{"formula": "SrSc2In3", "sg": "No. 123", "case": "neutral Sc vacancy, 24-site supercell, all Δμ = 0 relative to the elemental phases", "xc": "HSE", "remark": "doubtful: it includes the strain energy of another functional's geometry", "formation enthalpy [eV]": 0.94}
{"formula": "TiPtPdAu", "sg": "No. 119", "xc": "EAM (force field)", "minimum optical phonon frequency ω_min at the Γ point (imaginary modes negative) [cm⁻¹]": 98.06}
{"formula": "Ti2TaNbTe2", "sg": "P4mm", "xc": "r²SCAN+D3(BJ)", "near-Fermi-level density of states (DOS, window half-width ≈ 0.4 eV) [states/eV per atom]": 0.673, "TiNbTe–TiTaTe mixing energy (P4/nmm endmembers as reference) [meV per atom]": -0.275}
{"formula": "TiHg2Cd", "sg": "No. 123", "case": "neutral Cd vacancy, 32-site supercell, all Δμ = 0 relative to the elemental phases", "xc": "SOGGA", "remark": "doubtful: it includes the strain energy of another functional's geometry", "formation enthalpy [eV]": 1.38}
{"formula": "V3Mo2Pd", "sg": "No. 123", "xc": "PET-OMat-S (machine-learned potential)", "VRH shear modulus G [GPa]": 58.68, "modulus of elasticity (Hill average) [GPa]": 160.2, "elastic constant C11 [GPa]": 311.1, "elastic constant C12 [GPa]": 157.6, "elastic constant C13 [GPa]": 135.5, "elastic constant C33 [GPa]": 297.1}
{"formula": "RhCoAl2", "sg": "No. 123", "xc": "r²SCAN", "remark": "doubtful", "mean atomic volume [Å³ per atom]": 12.4}
{"formula": "BaMgZn2Al2", "sg": "No. 164", "case": "substitutional Ga impurity at the Zn site, 1/8 substitution", "xc": "r²SCAN", "near-Fermi-level density of states (DOS, window half-width ≈ 0.4 eV) [states/eV per atom]": 0.436}
{"formula": "GdTiO3(100)", "sg": "No. 62", "case": "8.4 Å slab", "xc": "r²SCAN", "remark": "doubtful: it includes the strain energy of another functional's geometry", "surface energy σ [J m⁻²]": 1.25}
{"formula": "BaZnGa", "sg": "No. 194", "xc": "GGA-PBEsol", "near-Fermi-level density of states (DOS, window half-width ≈ 0.2 eV) [states/eV per atom]": 0.894, "VRH shear modulus G [GPa]": 14.45, "modulus of elasticity (Hill average) [GPa]": 38.48, "elastic constant C11 [GPa]": 63.02, "elastic constant C12 [GPa]": 37.54, "elastic constant C13 [GPa]": 22.28}
{"formula": "RuCo2Ni3Al6", "sg": "I4mm", "case": "neutral Al vacancy (site 2 of 3), 24-atom cell", "xc": "DFT-LDA", "near-Fermi-level density of states (DOS, window half-width ≈ 0.4 eV) [states/eV per atom]": 0.513, "cell spin magnetic moment [μB]": 0.004, "maximum local spin moment [μB]": 0.002}
{"formula": "Zr2PS2", "sg": "No. 166", "case": "nanosheet, 2L", "xc": "rVV10", "calculated energy band gap [eV]": 0.00}
{"formula": "Mg2PtSn", "sg": "P63/mmc", "case": "(0001) surface, 4.2 Å film", "xc": "mTASK", "remark": "doubtful", "near-Fermi-level density of states (DOS, window half-width ≈ 0.2 eV) [states/eV per atom]": 0.497}
{"formula": "Zr3Ti3GeSi2", "sg": "No. 157", "xc": "optPBE-vdW", "near-Fermi-level density of states (DOS, window half-width ≈ 0.4 eV) [states/eV per atom]": 0.816}
{"formula": "Hf6HgBiPb", "sg": "No. 174", "xc": "r²SCAN", "near-Fermi-level density of states (DOS, window half-width ≈ 0.4 eV) [states/eV per atom]": 0.571}
{"formula": "RbScF2Cl2", "sg": "No. 123", "case": "neutral Cl vacancy, simulation box of 24 atoms", "xc": "r²SCAN", "cell spin magnetic moment [μB]": 1, "maximum local spin moment [μB]": 0.246}
{"formula": "TaV2Ge6(001)", "sg": "No. 21", "case": "13.2 Å slab", "xc": "HSE", "calculated energy band gap [eV]": 0.00}